orthorhombic strontium vanadium nitride Sr3VN3 (space group #63) by BLYP (remark: doubtful) -> hole mass (harmonic mean over directions) 1.910 m_e
orthorhombic Ti2WSn intermetallic (space group #63) by PBEsol -> density of states within about 0.2 eV of the Fermi level 0.409 states/eV per atom
orthorhombic barium nickel phosphide Ba2Ni3P3 (space group #71) by r²SCAN (remark: doubtful) -> largest spin moment on one atom 0.120 μB
trigonal ordered SnW0.5Mo0.5S4 (space group #156) by MACE-MPA-0+D3(BJ) (machine-learned potential) -> elastic constant C44 12.74 GPa, Poisson's ratio (Hill average) 0.263
orthorhombic Al4ZrGeS10 (space group #38), (100) in-plane biaxial strain of +1% by HSE06 -> computed smallest direct gap 1.623 eV
tetragonal barium cadmium oxide Ba4CdO5 (space group #87) by BLYP (remark: doubtful) -> hole mass (harmonic mean over directions) 1.261 m_e
rhombohedral strontium osmium bismuth oxide Sr2OsBiO6 (space group #148) by HSE12s -> largest spin moment on one atom 2.312 μB
chromium gallium carbide MAX phase by SCAN -> density of states within about 0.2 eV of the Fermi level 0.718 states/eV per atom